DFT results

Crystal  Space group  Case  Functional  Principal ¹⁷O hyperfine value (smallest in size) [MHz]  Principal ¹⁷O hyperfine value (middle in size) [MHz]  Principal ¹⁷O hyperfine value (largest in size) [MHz]  Core-polarization part of the isotropic ¹⁷O hyperfine coupling [MHz]
monoclinic HfO2  P21/c  C on O's site next to Mg on Hf's site, charge +1, spin 1/2, on the O site with 3 Hf at a mean 2.08 Å, about C1 symmetry, nucleus: O with 3 Hf at 2.08 to 2.23 Å and 1 Mg at 2.10 Å, 3.12 Å from the atom with the most spin  HSE06  -10.4  -10.5  -20.3  2.39